Simulation summary

## BaMgF4 (space group Cmcm)
r²SCAN results
bulk over shear modulus: 1.74
longitudinal sound speed: 4.78 km/s
transverse sound speed: 2.73 km/s
mean sound speed: 3.03 km/s
Debye temperature: 372 K
minimum lattice thermal conductivity: 0.97 W/(m K)
experimental value: BaMgF4 (orthorhombic, Cmc21): longitudinal speed of sound 4.807 km/s (293 K, Hill average of measured single-crystal constants, ultrasonic pulse), transverse speed of sound 2.704 km/s (293 K, Hill average of measured single-crystal constants, ultrasonic pulse), Debye temperature 367.4 K (293 K, from elastic constants, from room-temperature elastic constants, Hill average, ultrasonic pulse)